Calculated properties

CuInSi2As4 [I-4] by DFT (r2SCAN) => D_calc 4.98 g/cm³, energy relative to the most stable decomposition products -4 meV per atom, cohesion energy 3.57 eV per atom